formula	symmetry	system	method	minimum H-Cu distance [Å]
Cu	Fm-3m	Mn-H pair (Mn on Cu's site and interstitial H), 108-site supercell, 1.93 Å apart, sharing 4 host neighbours, H beside 5 Cu	r2SCAN meta-GGA	1.77